DFT results

[PBEsol+DMFT] YMn3Ga4O12 (Im-3, cubic) (remark: not the ground state): largest paramagnetic-state d-shell local moment at long times = 3.957 μB, largest instantaneous d-shell magnetic moment = 4.034 μB
[PBEsol+DMFT] Pd5CuAs (P4/mmm): largest paramagnetic-state d-shell local moment at long times = 0.018 μB, largest instantaneous d-shell magnetic moment = 0.693 μB
[PBEsol+DMFT] V2Fe3Pt3 (Pmmm, orthorhombic): largest paramagnetic-state d-shell local moment at long times = 1.712 μB, largest instantaneous d-shell magnetic moment = 2.357 μB
[PBEsol+DMFT] Y3Ir2NiAl3(10-10) surface (P-62m, hexagonal), film thickness 6.0 Å: largest paramagnetic-state d-shell local moment at long times = 0.051 μB, largest instantaneous d-shell magnetic moment = 0.978 μB, quasiparticle mass enhancement = 1.029
[PBEsol+DMFT] Co2Ge3O8(110) surface (C2/m, monoclinic), film thickness 14.7 Å: largest paramagnetic-state d-shell local moment at long times = 2.916 μB, largest instantaneous d-shell magnetic moment = 2.932 μB
[PBEsol+DMFT] HgCoC4N4S4 (I-4, tetragonal), B substitutional on C, 25% B substitution: largest paramagnetic-state d-shell local moment at long times = 3.560 μB, largest instantaneous d-shell magnetic moment = 3.620 μB
[PBEsol+DMFT] ordered Fe4NiIn0.5Ga1.5 (Pm, monoclinic): largest paramagnetic-state d-shell local moment at long times = 2.061 μB, largest instantaneous d-shell magnetic moment = 2.460 μB
[PBEsol+DMFT] FeIn2Se4 (I-42m): largest paramagnetic-state d-shell local moment at long times = 3.805 μB, largest instantaneous d-shell magnetic moment = 3.842 μB
[PBEsol+DMFT] BaMnAs2O8 (C2/m), (100) surface, 8.1 Å film (remark: not the ground state): largest paramagnetic-state d-shell local moment at long times = 2.664 μB, largest instantaneous d-shell magnetic moment = 2.946 μB
[PBEsol+DMFT] LaCo2 (Fd-3m), Al substituting for Co, 1 in 16: largest paramagnetic-state d-shell local moment at long times = 0.416 μB, largest instantaneous d-shell magnetic moment = 1.505 μB
[PBEsol+DMFT] PtCoGe (P3m1), neutral Co vacancy (4-fold site), 36-atom cell: largest paramagnetic-state d-shell local moment at long times = 0.391 μB, largest instantaneous d-shell magnetic moment = 1.463 μB
[PBEsol+DMFT] Sc6RuGa2 (P-62m): largest paramagnetic-state d-shell local moment at long times = 0.017 μB, largest instantaneous d-shell magnetic moment = 1.457 μB, quasiparticle mass enhancement = 1.004